According to HSE06, RbSrCl3 (space group Pnma) has a calculated band gap E_g of 6.63 eV.

At the HSE06 level, a sheet of CoS2O6F2 (space group P-3) (2 layers) shows a calculated band gap E_g of 4.93 eV.

At the r2SCAN+D3(BJ)-ATM level, Cu2ZnSnSeTe3 (space group Cm) shows a calculated band gap E_g of 0.00 eV.

At the HSE06 level, the (001) facet of magnesium tetraboride (space group Pnma) (7.4 Å film) shows a calculated band gap E_g of 0.26 eV.

According to r²SCAN, Pt5PdCo5Ni (space group Cm) has a calculated band gap E_g of 0.00 eV.

At the HSE06 level, GaAl4N2P3 (space group I-4m2) shows a calculated band gap E_g of 0.63 eV.

At the GGA-PBEsol level, Y3Ge4 (space group Cmcm) shows a calculated band gap E_g of 0.00 eV.

According to PBEsol+DMFT, the (11-20) facet of TiTaCN (space group R3m) (4.6 Å film) has a calculated band gap E_g of 0.00 eV.

At the r²SCAN level, the (100) facet of Fe3Pt (space group I4/mmm) (5.5 Å film) shows a calculated band gap E_g of 0.00 eV.

According to HSE06, the (10-10) facet of Co5Pd (space group P-3m1) (8.8 Å film) has a calculated band gap E_g of 0.00 eV.

At the HSEsol level, the (110) facet of gadolinium pyrogermanate (space group C2/m) (16.6 Å film) shows a calculated band gap E_g of 5.12 eV.

At the HSE06+D3(BJ) level, As3Se2SCl3 (space group R3) shows a calculated band gap E_g of 1.76 eV.

According to r2SCAN+D3(BJ), a sheet of MgVI4 (space group P2/m) (2 layers) has a calculated band gap E_g of 2.13 eV.

According to HSE06, ZrTa3Al2C2 (space group P3m1) has a calculated band gap E_g of 0.00 eV.

According to HSE06, LaCuO3 (space group Ama2) has a calculated band gap E_g of 2.48 eV.

At the LDA level, the (100) surface of CuZn2Al (space group I4/mmm) (7.5 Å film) shows a calculated band gap E_g of 0.00 eV.